We ran MACE-MPA-0+D3(BJ) (machine-learned potential) on AsCl5 (space group P63/mmc) and found that its heat of formation is -0.69 eV/atom. When monoclinic FeAg2CuO4 (space group P2/m) is calculated with r2SCAN, the net spin moment is 0.37 μB/atom. We ran r2SCAN-L on tetragonal Ni2AuZn (space group I4/mmm) (-2.25% isotropic strain within the (001) plane) and found that its atomic volume is 13.0 Å³/atom. When tetragonal AuGaGeSe4 (space group I-4) is calculated with r2SCANh, the atomic volume is 24.8 Å³/atom. When tetragonal Ta2TiNb12 (space group I4/m) is calculated with HSE06, the near-Fermi-level density of states (DOS, window half-width ≈ 0.4 eV) is 1.155 states/eV per atom. When orthorhombic LiMgFeO3 (space group Imm2) (uniaxially strained by +1.5% along [001]) is calculated with PET-OMat-S (machine-learned potential), the E(ε) − E(0) is 1.399 meV atom⁻¹ and the σ_uniaxial (tensile > 0) is 3.291 GPa. Measurements on BiOF (P4/nmm) find a band gap of 3.6 eV (approximate value). We ran mTASK on rhombohedral bismuth oxyfluoride (BiOF) (space group R-3m) and found that its computed E_g^dir is 4.844 eV. When cubic VRuCoGa (space group F-43m) is calculated with r2SCAN, the near-Fermi-level density of states (DOS, window half-width ≈ 0.2 eV) is 0.577 states/eV per atom, the mean magnitude of the group velocity on the Fermi surface is 2.461 10⁵ m/s, the spin polarization ratio near the Fermi energy is 92.06 % and the largest on-site spin moment is 1.141 Bohr magnetons.